Sr$_2$AgZn in Pm
functional: BEEF-vdW
cell volume per atom: 33 Å³ per atom

Sr$_2$SiGeS$_6$ in Fm$\bar{3}$m
functional: HSE06
cell volume per atom: 21 Å³ per atom